Computed values

Crystal & Case & Functional & Remark & Result \\
\hline
polar o-phase (Pca21) Hf$_{0.5}$Zr$_{0.5}$O$_2$ (001) film with 6 layers of metal ions and vacuum on both sides & polar axis c, Hf and Zr in alternate planes, with 1 H2O taken up on each face and 1 × (H⁺ taken off on the positive face and H⁺ added on the negative face) per 26 Å² cell & r2SCAN+rVV10 & not checked against measurements & mean bond length of O bound to 3 cations (at the polarization's negative face) 2.11 Å; mean Bader charge of O bound to 3 cations (at the polarization's negative face) -1.32 e; mean bond length of OH bound to 1 cation (at the polarization's negative face) 2.05 Å; mean Bader charge of OH bound to 1 cation (at the polarization's negative face) -0.69 e; mean bond length of OH bound to 2 cations (at the polarization's negative face) 2.18 Å; mean Bader charge of OH bound to 2 cations (at the polarization's negative face) -0.68 e \\
elementary step MoO$_2$* → MoO* + O* on Si-terminated MoSi$_2$(10-11) (hexagonal phase) & - & rev-vdW-DF2 & - & Mo-O distance in the transition state (breaking bond) 2.67 Å; magnitude of the transition state's imaginary frequency (rigid slab) 29 cm-1; net Bader charge on the adsorbate in the transition state -2.31 e; zero-point correction to the forward barrier -0.02 eV \\
bare Cu(111) & reaction PhNMe2 → C8H10N* + H* (by C-H scission; PhNMe2 = N,N-dimethylaniline), 0.88 nm² cell & r2SCAN+rVV10 & not checked against measurements & reaction energy (from the separated reactants to the adsorbed products, with the surface annealed) -0.76 eV \\
amorphous InGaZnO$_4$ (a-InGaZnO$_4$) & Ga atom (neighbours O at 1.82, 1.85, 1.87 and 1.91 Å; nearest metal Ga at 3.04 Å; 4.22 Å from the defect) at an O vacancy (charge +1; the missing O was bonded to 1 In and 2 Ga; nearest metals Ga at 2.2 Å, In at 2.3 Å, Ga at 2.9 Å, In at 2.9 Å and Zn at 3.6 Å) & LAK on r2SCAN geometries & not checked against measurements; a learned potential made the glass; the isotropic part lacks core polarization; this form is never the stable one in HSE06 & isotropic ⁶⁹Ga hyperfine coupling 54.4 MHz; principal ⁶⁹Ga hyperfine value (smallest in size) 51.0 MHz; principal ⁶⁹Ga hyperfine value (middle in size) 51.3 MHz; principal ⁶⁹Ga hyperfine value (largest in size) 61.0 MHz \\
interstitial H near the interface of amorphous HfO2 on amorphous InGaZnO4 & 5.2 Å into the amorphous HfO2 from interface 1, bonded to 1 O at charge +1, bonded to 2 Hf at charge -1, Fermi level at the VBM of amorphous InGaZnO4, against H2 molecules & r2SCAN & one site in one model; not converged with the cell's size; not checked against measurements & formation energy (charge -1) 3.45 eV \\
a single Mo adatom on Ta(110) with Cu in a quarter of its top layer & - & transition-state theory on RPBE with r2SCAN+rVV10's prefactor & not checked against measurements; the added element's arrangement is assumed & rate per path of hopping in the easiest direction (25 °C) 1.2e-07 s⁻¹; rate per path of hopping in the easiest direction (100 °C) 0.0010 s⁻¹; rate per path of hopping in the easiest direction (250 °C) 33 s⁻¹; rate per path of hopping in the easiest direction (400 °C) 10000 s⁻¹ \\
Mo(N(CH3)2)2(NH) adsorbed on Mo/N-terminated β-Mo2N(001) & - & RPBE//rev-vdW-DF2 & the same calculation in rev-vdW-DF2 missed its lab check & formation energy (against Mo(s), CH4(g), NH3(g) and H2(g)) 4.74 eV \\
solid C6H16F4N2Si (SMILES C[N+]1(C)CC[N+](C)(C)[Si-2]1(F)(F)(F)F) & molecular crystal, space group P21, 2 formula units per primitive cell & PBE0-D4//rev-vdW-DF2 & the same calculation in rev-vdW-DF2 missed its lab check on differences between like compounds; melting and decomposition are ignored & log10 of the vapor pressure in Pa (25 °C) -3.6; log10 of the vapor pressure in Pa (150 °C) 2.0; log10 of the vapor pressure in Pa (200 °C) 3.4; log10 of the vapor pressure in Pa (250 °C) 4.5; sublimation temperature at a vapor pressure of 1 Torr 428 K \\